Simulation summary

Task: estimate the DFT-r2SCAN result for Si-doped Σ11 (113)[1-10] symmetric tilt grain boundary in fcc Al (one impurity atom per 0.93 nm²) (remark: this method missed its lab check).
Answer: E_seg at the most favorable segregation site, relative to a substitutional site in bulk Al (negative if bound) -0.16 eV